Calculated properties

With DFT (r2SCAN), we obtain for Si-site N impurity at the 30-degree Shockley partial dislocation in Si (space group Fd-3m) (Burgers vector 1/6⟨112⟩, line along ⟨110⟩, glide plane (111), core structure: glide set, with its core atoms paired along the line, one defect per 15.4 Å of line) (remark: this method missed its lab check) a defect–dislocation interaction energy, attraction counted as positive, Fermi energy 0.14 eV above the valence band edge of 1.26 eV and a defect–dislocation interaction energy, attraction counted as positive, Fermi energy 0.73 eV above the valence band edge of 1.22 eV.